Simulation summary

CaCo2O4 [No. 11]; r²SCAN+rVV10; D_calc 4.99 g/cm^3; E_hull (compound itself excluded from the hull) -39 meV/atom; energy of cohesion 5.36 eV/atom
Ga6W8Mo3Te5Se6S17 [No. 143]; r²SCAN+rVV10; D_calc 6.58 g/cm^3; E_hull (compound itself excluded from the hull) 43 meV/atom; energy of cohesion 4.81 eV/atom
Os2TiSi [No. 225]; r2SCAN meta-GGA; D_calc 14.02 g/cm^3; E_hull (compound itself excluded from the hull) -73 meV/atom; energy of cohesion 7.10 eV/atom; electronic DOS g(EF) 0.01 per eV per atom
AgAl3Sb2Te2 [P-4m2]; r²SCAN+rVV10; D_calc 4.80 g/cm^3; E_hull (compound itself excluded from the hull) 16 meV/atom; energy of cohesion 3.43 eV/atom
face-centered cubic Zr; r2SCAN meta-GGA; D_calc 6.49 g/cm^3; energy of cohesion 5.62 eV/atom; electronic DOS g(EF) 1.431 per eV per atom [lab value: Zr (P63/mmc): density 6.44 g/cm³ (298 K), cohesive energy 6.34 eV per atom (sublimation enthalpy)]
Re5NiOs4 [Pmma]; r2SCAN meta-GGA; D_calc 20.80 g/cm^3; E_hull (compound itself excluded from the hull) 14 meV/atom; energy of cohesion 7.46 eV/atom; electronic DOS g(EF) 0.58 per eV per atom
YNiSb [No. 186]; r2SCAN meta-GGA; D_calc 7.11 g/cm^3; E_hull (compound itself excluded from the hull) 32 meV/atom; energy of cohesion 4.73 eV/atom
Li5Ti8O16 [No. 111]; r2SCAN meta-GGA; D_calc 4.08 g/cm^3; energy of cohesion 6.13 eV/atom; electronic DOS g(EF) 0.34 per eV per atom